Computed values

Crystal, System, Theory, Remark, "Core-level F 1s binding energy (from the vacuum level of the adsorbate-free surface, calibrated to one measured line) [eV]"
(0001)-oriented α-Al2O3 with its surface hydroxylated to 15.3 bridging OH per nm², "F atom (bonded to Sn; accepting 2 H bonds from O; one of 2 alike) of intact adsorbed SnF4, coverage 0.73 per nm²", PBEsol ΔSCF on r2SCAN+rVV10 geometries, "its lab check passed, but had no case like this; at best metastable, as a reacted form is lower; a bond of the surface opens", 688.42
"dehydrated amorphous SiO2 with strained, exposed Si sites and 1.4 free OH/nm²", "F atom (bonded to Si of the surface; F-surface Si 1.57 Å) of reacted NF3 (split into FNO (with O from the slab, with no bond to the surface) and 2 × F (on Si)), coverage 0.69 per nm²", HSE06 ΔSCF on r2SCAN+rVV10 geometries, "its lab check passed, but had no case like this; one small patch, and a learned potential made the glass; the surface is metastable, as it has a lower form; other products may be lower", 692.36
"OH-terminated m-HfO2(-111) (terminal OH: 2.3 nm⁻², bridging OH: 2.3 nm⁻²)", "F atom (bonded to Hf of the surface) of reacted ClF3 (split into ClF2 (on Hf) and F (on Hf)), coverage 0.76 per nm²", r2SCAN ΔSCF on r2SCAN+rVV10 geometries, "its lab check passed, but had no case like this; other products may be lower", 688.90